Q: What does r2SCAN+rVV10 with HSE06 band edges give for Cr on the Ga site (Cr_Ga) in GaSb-I (chemical potentials referenced to the elemental phases) (remark: an unsure finite-size correction; not checked against measurements)?
A: The formation energy with the Fermi level at midgap is 1.55 eV and the most stable charge state with the Fermi level at midgap is 0.00 e.

Q: What does ωB97M-V//ωB97X-D3(BJ) give for the gas-phase DEA pathway from Mo(OAc)3 to the fragment anion OAc⁻ and its neutral counterpart Mo(OAc)2 (remark: not checked against measurements)?
A: The thermochemical reaction threshold ΔE(0 K) is 1.06 eV.

Q: What does r2SCAN+SOC give for La3Al11 in Immm (r2SCAN structure, axes a < b < c)?
A: The average Fermi velocity is 6.53 ×10⁵ m/s.

Task: estimate the transition-state theory on optB88-vdW//r2SCAN+rVV10 result for the reaction Ru(tmm)(CO)3 → C7H5O3Ru* + H* (by C-H scission; Ru(tmm)(CO)3 = tricarbonyl(trimethylenemethane)ruthenium) at a full inhibitor layer of ethanol (bound by EtOH → C2H5O* + ½ H2; 4.2 per nm²), less one molecule per cell, on Pt(111) (clean surface) (1.67 nm² supercell, gas pressure 10 Pa) (remark: not checked against measurements; assumes that the H is carried off; with estimated vibrations).
Answer: log10 of the net rate per site in s⁻¹ at 150 °C, for this reaction in the absence of competing ones -8.8, log10 of the net rate per site in s⁻¹ at 250 °C, for this reaction in the absence of competing ones -7.5 and log10 of the net rate per site in s⁻¹ at 350 °C, for this reaction in the absence of competing ones -6.6

Task: estimate the r2SCAN+rVV10 result for SiH4/fluorinated w-ZnO(10-10) (11.9 F nm⁻²) (molecularly adsorbed at 0.75 per nm²) (remark: the surface is metastable, as it has a lower form).
Answer: adsorption-induced deformation energy of the surface 0.11 eV, molecular deformation energy on adsorption 0.03 eV, interaction energy between the deformed adsorbate and the deformed surface -0.51 eV, nonlocal dispersion contribution to the adsorption energy -0.19 eV, adsorption-induced change in zero-point energy 0.06 eV and maximum harmonic frequency of the adsorbate 2279 cm⁻¹

Task: estimate the LAK on r2SCAN geometries result for a Zn atom (bonded to 3 O; 3.89 Å from the defect) at an O vacancy (charge +2; the missing O was bonded to 4 Zn; nearest metals Zn at 1.9 Å, Zn at 2.4 Å, Zn at 2.7 Å, Zn at 2.8 Å and Ga at 3.1 Å) in amorphous Ga-Zn-O with Ga:Zn = 1:5 (remark: such values missed their lab check; a learned potential made the glass; includes a lasting rearrangement of the glass).
Answer: ⁶⁷Zn C_Q 53.5 MHz

Q: What does r2SCAN give for Mo at the [1-210](10-11) STGB in hcp Ru (tilt axis [1-210], boundary plane (10-11)) (1 solute atom per 0.66 nm²) (remark: only its sign was checked against measurements)?
A: The ΔW_sep per solute atom (Rice-Wang), as-cleaved solute site, negative for embrittlement is 0.37 eV and the change in ideal work of separation per area, solute remaining where cleavage leaves it is 0.09 J m-2.

Q: What does DD-r2SCAN give for an interstitial Ti atom (Ti_i) in monoclinic HfO2 in P21/c, No. 14 (spin-polarized, total moment 0 μB at charge state +2 and 1 μB at charge state +1) (remark: the spin is unsure; a lower electronic state was found; from an extrapolated curve; such barriers missed their lab check, and real ones can be far lower)?
A: The classical e⁻ capture barrier (CCD curve crossing, q_initial = +2) is 0.36 eV.

Task: estimate the r2SCAN result for an O atom (bonded to 3 In and 1 Zn; 2.65 Å from the defect) at an O vacancy holding two H (charge +2; as one H on metal and a hydroxyl; the missing O was bonded to 3 In and 1 Ga; nearest metals Ga at 1.8 Å, In at 2.3 Å, In at 2.5 Å, In at 2.5 Å and Ga at 3.6 Å) in amorphous In-Ga-Zn oxide (In:Ga:Zn = 2:1:2) (remark: not checked against measurements; a learned potential made the glass; without the cell's charged background, about 0.2 eV higher per unit of positive charge; with the core hole its sign may differ).
Answer: initial-state O 1s core-level binding energy shift relative to the O average in the defect-free film 0.99 eV and initial-state O 1s core-level binding energy shift relative to the same atom in the defect-free structure 0.49 eV

Q: What does harmonic transition-state theory on r2SCAN+rVV10//rev-vdW-DF2 give for the reaction PO* → O* + P* on Al/Ni-terminated NiAl(110) (remark: the same calculation in rev-vdW-DF2 missed its lab check on barriers)?
A: The log10 of the forward rate constant in s⁻¹ at 200 °C is 10.9, the log10 of the forward rate constant in s⁻¹ at 300 °C is 11.2, the log10 of the forward rate constant in s⁻¹ at 400 °C is 11.4 and the log10(k_rev/s⁻¹) at 300 °C, per site at unit coverages is 2.9.

Q: What does PBEsol + Landauer transport give for the CSL Σ=3 asymmetric tilt boundary in fcc Cu, with (33-1) of one grain facing (1 1 13) of the other and a common [1-10] tilt axis (remark: the same calculation in r2SCAN missed its lab check)?
A: The specific resistance is 0.114 fΩ m², the mean electron reflection probability for incidence from the (33-1) grain is 13.1 %, the mean electron reflection probability for incidence from the (1 1 13) grain is 9.95 % and the ballistic Landauer conductance per unit area is 1.007 ×10¹⁵ S/m².

Task: estimate the ωB97M-V//r2SCAN+rVV10 result for EtSH adsorbed on α-cristobalite SiO2(101) with 4.9 single silanols per nm² (molecularly adsorbed at 0.61 per nm²) (remark: the same calculation in r2SCAN+rVV10 missed its lab check).
Answer: energy of adsorption, negative when adsorption is favorable -0.60 eV

Task: estimate the RPBE result for N at the Σ5 (001) twist grain boundary in bcc Mo (1.01 solute atoms per nm²) (remark: the same calculation in r2SCAN missed its lab check).
Answer: impurity segregation energy at its preferred segregation site, relative to its preferred site in bulk molybdenum (negative if bound) -2.43 eV

Task: estimate the PBEsol on HSE06 geometries result for a vacancy of B in BN in F-43m (charge -2, spin 1/2, about C3v symmetry, nucleus: N with 3 B at 1.47 to 1.48 Å, 2.77 Å from the atom with the most spin, mean of 3 alike) (remark: not a gapped ground state in this method).
Answer: isotropic part of the nitrogen-14 hyperfine tensor 8.48 MHz, nitrogen-14 anisotropic hyperfine parameter (A∥ − a)/2 5.21 MHz, ¹⁴N quadrupole coupling constant e²qQ/h -2.31 MHz and ∫(ρ↑ − ρ↓) dV over the atom's Voronoi cell 0.104 electrons

Task: estimate the r2SCAN result for Ge on the Ga site (Ge_Ga) in ordered Ga0.125Al0.875N in Cm, No. 8 (chemically ordered alloy) (remark: this charge state isn't settled).
Answer: shortest Ge–N separation, defect charge 0 1.98 Å, Ge off-site displacement, q = 0 0.14 Å, shortest Ge–N separation, defect charge -1 2.01 Å and Ge off-site displacement, q = -1 0.02 Å

Q: What does PBE0-D3(BJ)//ωB97X-D3(BJ) give for the gas-phase ion-pair formation e⁻ + InH2(OMe) → InH(OMe)⁺ + H⁻ + e⁻ (remark: not checked against measurements)?
A: The thermochemical reaction threshold ΔE(0 K) is 9.23 eV.

Task: estimate the r2SCAN+rVV10 result for a stack of MoSe2, WSe2 and WSe2 (bottom to top) in AbA CaC BcB stacking (sites lettered from the bottom, anions in capitals, strained to a common lattice) (remark: not checked against measurements).
Answer: lattice const. 3.303 Å, in-plane biaxial strain of the MoSe2 layer 0.02 %, in-plane biaxial strain of the WSe2 layer -0.01 %, interlayer binding energy per interface 21.61 meV/Å², potential step ΔV (upper minus lower vacuum) 131.8 mV and out-of-plane polarization P_2D (positive upward) 1.167 pC/m

Q: What does RPBE//rev-vdW-DF2 give for the surface reaction CH3CH2CH2CH3_ads → CH3CH2CH2CH2_ads + H_ads on NiSi(111), Ni/Si termination (remark: the reactant is unbound in this method, so this means little)?
A: The energy barrier for the surface reaction from the adsorbed initial state is 1.49 eV.

Q: What does PBEsol give for w-Al0.75Sc0.25N:B with B at 8.33% of cation sites ((0001) film under +2% biaxial strain, one quasirandom Al32Sc12B4N48 supercell, lowest of the unconstrained polarization-reversal paths found, 48 f.u. reversed) (remark: not checked against measurements)?
A: The energy barrier for polarization reversal is 44.0 meV per formula unit.

Q: What does rev-vdW-DF2 give for Br in place of one Ni atom in the top plane of the ferromagnetic Ni(111) surface (relaxed Br position: off-site)?
A: The Br height above the topmost atoms of the clean surface is 1.63 Å, the Δr(Br) relative to the lattice site is 1.90 Å, the shortest Br–Ni distance is 2.36 Å, the partial charge on Br from Bader analysis is -0.35 e, the change in the slab's magnetic moment is -0.5 μB and the maximum displacement of the host atoms is 0.04 Å.

Q: What does ωB97X-D3(BJ) give for the transition state of the gas-phase reaction Hf(CH3)2Cp2 + SiF(OH)(OSiH3)2 → Hf(OSiF(OSiH3)2)(CH3)2Cp + CpH (singlet path; second reactant: a molecular model of a silanol beside a fluoride; surface modeled: silica)?
A: The r(H–C) for the bond being formed is 1.40 Å and the forming-bond H-C Mayer BO is 0.49.

Task: estimate the RPBE result for a substitutional Cl impurity at the Al site in Al₅Mo in R3̄c (aluminum site at Wyckoff position 12c) (remark: not checked against measurements).
Answer: formation energy above that of the most favorable Cl site, at the Al-rich extreme where the formation energy of a native defect falls to zero 1.18 eV, formation energy above that of the most favorable Cl site, at the Mo-rich extreme where the formation energy of a native defect falls to zero 0.18 eV and relative formation energy of Cl (most stable site = 0) at chemical potentials midway between the two limits 0.18 eV

Task: estimate the ωB97M-V//r2SCAN+rVV10 result for the reaction O-H* + SiMe3(NMe2) → O-SiMe3* + HNMe2 (first ligand exchange) on hydroxylated β-Ga2O3(010), with 5.8 terminal OH and 5.8 bridging OH per nm² (1.37 nm² cell) (remark: not checked against measurements).
Answer: reactant adsorption energy (negative if bound) -0.91 eV and ΔE_rxn from the separated reactants to the separated products -1.01 eV

Task: estimate the r2SCAN result for an In atom (neighbours O at 2.03, 2.08, 2.16, 2.19 and 2.21 Å; nearest metal Zn at 3.13 Å; 2.21 Å from the defect) at an O vacancy (charge +1; the missing O was bonded to 2 In, 1 Ga and 1 Zn; nearest metals Ga at 1.8 Å, In at 2.2 Å, In at 2.6 Å, Zn at 2.7 Å and Ga at 3.7 Å) in amorphous phase of In-Ga-Zn-O with 3:1:2 cation stoichiometry (remark: not checked against measurements; a learned potential made the glass; it may ionize in a larger cell; this method's Ga and In couplings were 30 to 70% too small in two measured radicals; the isotropic part lacks core polarization; this form is never the stable one in HSE06).
Answer: isotropic part of the ¹¹⁵In hyperfine tensor 84.0 MHz, ¹¹⁵In hyperfine coupling tensor principal component (smallest in magnitude) 77.0 MHz, principal hyperfine parameter Aii of ¹¹⁵In (second largest in magnitude) 77.0 MHz and ¹¹⁵In hyperfine coupling tensor principal component (largest in magnitude) 99.0 MHz

Q: What does transition-state theory on optB88-vdW//r2SCAN+rVV10 give for the reaction [S]* + HfCp(NMe2)3 → NMe2* + [S]Hf(C5H5)(NMe2)2* (HfCp(NMe2)3 = (cyclopentadienyl)tris(dimethylamido)hafnium) at a full inhibitor layer of benzenethiol (bound by PhSH → C6H5* + S* + ½ H2; 2.0 per nm²) on W(110) (clean surface) (1.48 nm² supercell, gas pressure 10 Pa) (remark: not checked against measurements; from a constrained structure, not a true saddle; the product can fall back, so it assumes a further step that takes 1 s; with estimated vibrations)?
A: The log10 of the net rate per site in s⁻¹ at 150 °C, for this reaction in the absence of competing ones is -19.5, the log10 of the net rate per site in s⁻¹ at 250 °C, for this reaction in the absence of competing ones is -17.2 and the log10 of the net rate per site in s⁻¹ at 350 °C, for this reaction in the absence of competing ones is -16.7.

Task: estimate the r2SCAN result for w-AlN:Sc with Sc at 41.7% of cation sites ((0001) growth plane, -3% biaxial strain, disorder represented by a single quasi-random Al28Sc20N48 supercell) (remark: not checked against measurements).
Answer: a lattice parameter 3.208 Å and unit-cell dimension along the c axis 5.204 Å

Q: What does harmonic transition-state theory on r2SCAN+rVV10//rev-vdW-DF2 give for SiI2CH3(ads) → CH3(ads) + SiI2(ads) on ZrSi2(021) (Si termination, axis order c < a < b) (remark: the same calculation in rev-vdW-DF2 missed its lab check on barriers; only an estimate, as no saddle converged)?
A: The log10 of the forward rate constant in s⁻¹ at 200 °C is -4.2, the log10 of the forward rate constant in s⁻¹ at 300 °C is -1.2, the log10 of the forward rate constant in s⁻¹ at 400 °C is 0.8 and the log10(k_rev/s⁻¹) at 300 °C, per site at unit coverages is -4.3.

Task: estimate the HSE06 result for the Si-vacancy pair (Si_N–V_N) in β-Si3N4 in P63/m, No. 176 (on N bonded to 3 Si at 1.73 Å on average and N bonded to 3 Si at 1.74 Å on average, magnetization 0 μB per cell at charge 0 and 1 μB per cell at charge -1, not the lowest-energy form at charge -1) (remark: one charge is never the lowest (negative U)).
Answer: offset ΔQ of the potential energy curve minima for charge states 0 and -1 1.67 amu^½ Å and largest atomic displacement between the 0 and -1 charge states 0.18 Å

Q: What does r2SCAN on HSE06 geometries give for an interstitial Co atom (Co_i) in hexagonal GaN (charge +1, spin 1, about C3v symmetry, nucleus: Ga with 4 N at 1.94 to 1.97 Å, 3.98 Å from the atom with the most spin, mean of 3 alike)?
A: The ⁶⁹Ga quadrupole coupling constant is 8.04 MHz and the ∫(ρ↑ − ρ↓) dV over the atom's Voronoi cell is 0.006 electrons.

Task: estimate the r2SCAN+rVV10 result for the band of the symmetric Mo-O stretch of O bonded to Mo (one mode per cell) at the reacting site after the step Si-H* + MoO2Cl2 → Si-MoO2Cl* + HCl on H-passivated Si0.5Ge0.5(100)-2×1 surface with one H atom per dimer atom (1.2 nm² per periodic cell) (remark: one random arrangement of the alloy; the product may have lower forms).
Answer: average length of the bonds undergoing the stretching vibration 1.686 Å and longitudinal interatomic force constant (Cartesian IFC) of the bond 49.1 eV/Å²

Q: What does PBEsol give for the A step (close-packed, with a square microfacet) on the (111) surface of NiSi2 (fluorite structure, unreconstructed, terraces terminated by a complete Si-Ni-Si trilayer, single-layer step, from vicinal (335) with terrace width 12.1 Å, third most stable edge termination in PBEsol at mid-range chemical potentials, lowest-coordinated atom 4-fold Ni, Si deficit of 1 per period relative to bulk plus terraces)?
A: The relaxation-induced lowering of the step energy E_step per repeat unit along the edge is 192 meV, the excess broken bonds over the flat terrace per repeat unit of the step edge (bond length ≤ 2.80 Å) is 2.67, the step-edge repeat length is 3.81 Å and the height difference between adjacent terraces is 3.11 Å.

Q: What does HSE06 give for free-standing 2H-WS2 monolayer with an adsorbed I atom (remark: such values missed their lab check)?
A: The ε(0/+) − Ev is 0.00 eV, the Ec − ε(0/+) is 2.36 eV, the CTL (+1/0) w.r.t. vacuum is -6.12 eV, the ε(-/0) − Ev is 1.67 eV, the Ec − ε(-/0) is 0.69 eV and the CTL (0/-1) w.r.t. vacuum is -4.44 eV.